First-principles data

Q: What does r²SCAN+rVV10 give for fluorinated cubic bixbyite In$_{2}$O$_{3}$(111) (initial bridging F density 3.4 nm⁻²) at an adsorbed HF coverage of 2.3 nm⁻² (1.78 nm² slab cell) (remark: a rebuilt layer, which a real surface needn't reach)?
A: The valence band maximum of the slab relative to vacuum is -7.45 eV and the LUMO level of the slab relative to vacuum is -5.57 eV.

Q: What does DFT (r2SCAN) give for the recoil ejection of TiO from the surface of initially bare TiN(100), then modified (N replaced by 2 O: 1.4 per nm²) (kick along the outward normal to the group TiO as a whole, which has 4 Ti-N and 1 Ti-O bonds to the surface and whose Ti lies 1.65 Å below the highest atom, 0.71 nm² cell at 0 K)?
A: The mean length of its Ti-N bonds to the surface (before the kick) is 2.28 Å, the pre-kick Ti-O surface-attachment bond length is 2.21 Å, the Ti-O bond length within the group (before the kick) is 1.66 Å, the Σq_Bader of the group before the kick is 1.01 e, the Bader partial charge on the recoil titanium atom before it is kicked is 1.96 e and the pre-recoil average Bader net charge of the nitrogen atoms bonded to it is -1.70 e.

Q: What does r²SCAN + dilute-defect thermodynamics give for Ta$_{2}$Si (ditantalum silicide) (No. 140) (Si-rich by 0.2 at.%) (remark: this method missed its lab check on diffusion in compounds)?
A: The effective activation energy of Si vacancy diffusion along the c axis at 300 °C (formation + migration) is 5.95 eV, the effective activation energy of Ta vacancy diffusion along the c axis at 300 °C (formation + migration) is 4.90 eV, the Arrhenius activation energy of D$_{c}$ for the Ta antisite-vacancy pair at 300 °C, including defect formation and migration is 12.36 eV, the Q$_{eff}$ for c-axis diffusion via divacancies at 300 °C, E$_{f}$ + E$_{m}$ is 6.88 eV, the effective activation energy of Si interstitial diffusion along the c axis at 300 °C (formation + migration) is 4.57 eV and the effective activation energy of Ta interstitial diffusion along the c axis at 300 °C (formation + migration) is 9.85 eV.

Task: estimate the LC-ωPBE-D3(BJ)/SMD//B3LYP-D4 result for the reaction of the HF$_{2}$⁻ anion with Sn(OH)$_{3}$–OSn(OH)$_{3}$ (model compound for SnO$_{2}$) that cleaves the Sn–O linkage in water (1 further explicit water, etchant at 1 mol/L, a path on which the metal first binds the new group) (remark: this method missed its lab check; includes the metal's uptake of water; the metal may hold too few waters; with so few waters the separated reactants lie too high, so the etchant seems too reactive; forms with a further bridge, which can be much lower, were left out).
Answer: G(reactant complex) − G(separated reactants) at 25 °C -21.4 kJ mol⁻¹, G$_{rel}$ of the 1st TS (forming Sn–F bond, 25 °C, zero at separated reactants) -12.6 kJ mol⁻¹, ΔG(INT1) at 25 °C relative to separated reactants (scissile bond intact, incoming non-water ligand coordinated to the metal) -50.7 kJ mol⁻¹, ΔG(separated reactants → TS2) at 25 °C (H transfer) -44.2 kJ mol⁻¹, ΔG(IM2) relative to isolated reactants (bond unbroken, new metal-bound group other than H₂O, T = 25 °C) -68.9 kJ mol⁻¹ and ΔG(TS3) vs. separated reactants (Sn–F formation, H transfer, 25 °C) -51.1 kJ mol⁻¹

Q: What does HSE06 on r²SCAN geometries give for heavily aluminum-doped 3C-SiC (F-43m, doping concentration 1.8×10²¹ cm⁻³, 3.7% C-site substitution) (periodic dopants in the neutral charge state, lattice vectors of the r2SCAN-relaxed undoped host, spin-orbit effects omitted) (remark: not checked against measurements; the valence band edge is ill-defined)?
A: The computed mean energy of the second-lowest majority-spin impurity band in the gap (above the valence band edge) is 1.36 eV, the computed bottom of the second-lowest majority-spin impurity band in the gap (above the valence band edge) is 0.97 eV, the computed top of the second-lowest majority-spin impurity band in the gap (above the valence band edge) is 1.60 eV, the filling of the second-lowest majority-spin impurity band in the gap is 100 %, the share on Al of the second-lowest majority-spin impurity band in the gap is 20 % and the share of the second-lowest majority-spin intragap impurity band carried by the host atoms adjacent to the Al dopant is 30 %.

Task: estimate the r²SCAN+rVV10 result for the P21/c monoclinic phase of HfO$_{2}$ with Al dopants on 12.5% of cation sites and Nb co-dopants on 12.5% (fully relaxed Hf$_{24}$Al$_{4}$Nb$_{4}$O$_{64}$ supercell, one special quasi-random structure).
Answer: mean Z* of Al 3.43 e, mean Z* of Hf 5.16 e, mean Z* of Nb 6.07 e and mean Z* of O -2.53 e

Task: estimate the PBEsol ΔSCF on HSE06 geometries result for an Al atom (bonded to 4 N at 1.88 to 1.93 Å; 1.4 Å into the Al0.25Ga0.75N from the interface at the N face (000-1) of Al0.25Ga0.75N) in a stack of SiO2 on the polar faces of Al0.25Ga0.75N (remark: atoms' shifts narrowly missed their lab check; one small model of the interface; the frozen core made Al's shifts 12% off in test molecules).
Answer: Al 2p XPS peak shift toward higher binding energy from the average position inside the Al$_{0.25}$Ga$_{0.75}$N 0.25 eV, initial-state contribution to the Al 2p core-level shift relative to the mean line inside the Al$_{0.25}$Ga$_{0.75}$N 0.12 eV and Al 2p final-state shift vs. the mean BE inside the Al$_{0.25}$Ga$_{0.75}$N layer 0.13 eV

Q: What does RPBE ΔSCF on r²SCAN+rVV10 geometries give for a surface W atom (bonded to 10 W, and to O of the adsorbate; 0.1 Å above the adsorbate-free surface's top heavy atom; one of 2 alike) beside the adsorbed product of the step MoO2Cl* → MoO2* + Cl* (earlier: MoO2Cl2 dissociates at its bond to Cl) on bare W(110) (coverage 0.88 per nm²) (remark: its lab check passed, but had no case like this; the product may have lower forms)?
A: The Fermi-referenced W 4f7/2 XPS binding energy calibrated to a single measured peak is 31.41 eV and the W 4f7/2 binding energy shift relative to the substrate peak is 0.02 eV.

Q: What does r²SCAN ΔSCF on r²SCAN+rVV10 geometries give for a surface Ga atom (bonded to 3 N, and to N of the adsorbate; 1.8 Å below the adsorbate-free surface's top heavy atom) beside the adsorbed product of the step NH2* + aniline → NHPh* + NH3 on NH$_{2}$/H-terminated GaN(10$\bar{1}$0) (one NH$_{2}$ on each top-layer Ga, one H on each top-layer N) (adsorption density 1.01 nm⁻²) (remark: its lab check passed, but had no case like this; the product may have lower forms)?
A: The Ga 2p3/2 binding energy shift relative to the substrate peak is 0.11 eV, the Ga 2p3/2 core-level shift excluding final-state screening, relative to the same line of the substrate is -0.02 eV and the Ga 2p3/2 core-level shift from the substrate line (final-state part only) is 0.13 eV.

Task: estimate the DFT (r2SCAN) result for F_O in low-density a-InGaZnO$_{4}$ (5.53 g/cm³) (½F$_{2}$ and ½O$_{2}$ reservoirs, electron chemical potential at the CBM, O site with Ga/Zn/In bonds of 1.86/1.96/2.11 Å in the defect-free cell) (remark: a learned potential made the glass; not checked against measurements; one site in one model).
Answer: defect formation energy E^f[X^q] for q = +1 -1.07 eV

Q: What does hybrid DFT (HSE06) give for cobalt in an interstitial position in corundum (alumina) (most stable configuration of each charge state) (remark: the supercell may bias an open shell's anisotropy; not checked against measurements)?
A: The formation energy shift per percent of tensile biaxial (001) strain, q = +2, at E$_{F}$ = E$_{V}$ is 2 meV/% and the strain derivative of the defect formation energy under uniaxial tension along [100], charge state +2, Fermi level at the VBM is 1 meV/%.

Task: estimate the r²SCAN+rVV10//rev-vdW-DF2 result for adsorbed NH$_{2}$ on the (111) surface of copper (slab cell with a surface area of 0.9 nm²) (remark: lies above a mixture of thinner and denser layers in rev-vdW-DF2).
Answer: average formation energy per adsorbed species at 10.0 per square nanometre, relative to NH$_{3}$ and H$_{2}$ in the gas phase 0.08 eV

Task: estimate the ωB97M-V/C-PCM//B3LYP-D4 result for hydrolysis of Si(OSiH$_{3}$)$_{2}$F–OSiH$_{3}$ (a cluster mimicking SiO$_{2}$) at the Si–O bond promoted by H$_{2}$SO$_{4}$(aq) (associative mechanism, 3 additional explicit waters, preformed etchant complex at 1 mol/L) (remark: this method missed its lab check).
Answer: G(reactant complex) − G(separated reactants) at 25 °C 32.5 kJ mol⁻¹, G$_{rel}$ of the 1st TS (forming Si–O bond, 25 °C, zero at separated reactants) 65.8 kJ mol⁻¹, relative free energy ΔG of the adduct IM1 at 25 °C (separated reactants taken as zero) 62.6 kJ mol⁻¹, TS2 free energy vs. free reactants (2 H transfers, 25 °C) 81.4 kJ mol⁻¹, ΔG(IM2) relative to isolated reactants (adduct, T = 25 °C) 62.1 kJ mol⁻¹ and ΔG‡ for Si-O bond cleavage via TS3 measured from the separated reactants at 25 °C 65.1 kJ mol⁻¹

Task: estimate the RPBE result for hydrogen in an interstitial position in face-centered cubic rhodium (lowest-energy state along the hop path) (remark: the same calculation in PBEsol missed its lab check).
Answer: trace of the relaxation volume tensor 2.5 Å^3

Q: What does PBE0-D3(BJ)/SMD//B3LYP-D4 give for Si-N bond breaking by H$_{3}$PO$_{4}$(aq) in a cluster model of polysilazane or H-rich silicon nitride (SiH(NH$_{2}$)$_{2}$-NHSiH$_{3}$) (explicit solvation by 3 further H2O, 1 mol dm⁻³ etchant, by an associative mechanism) (remark: this method missed its lab check)?
A: The G(INT3, adduct) − G(separated reactants) at 25 °C is -48.9 kJ mol⁻¹, the ΔG(INT4) vs. separated reactants (adduct, 25 °C) is -81.8 kJ mol⁻¹, the G$_{rel}$ of the 5th TS (Si-N bond scission, T = 25 °C, referenced to separated reactants) is -60.7 kJ mol⁻¹ and the Gibbs free energy of the product complex relative to the separated reactants at 25 °C is -98.4 kJ mol⁻¹.

Q: What does ωB97M-V/SMD//B3LYP-D4 with no outer waters give for the aqueous conversion of [Cu(C5H7NO4)(H2O)3] (square pyramidal, doublet, ligand bound by 1 amine N and 1 carboxyl O) to [Cu(C5H7NO4)(H2O)] (square planar, doublet, ligand bound by 1 amine N and 2 carboxyl O) (balanced by liquid water; ligand, in any protonation state: L-glutamate) (remark: not checked against measurements)?
A: The ΔG⦵ at 25 °C is 2.8 kJ mol⁻¹.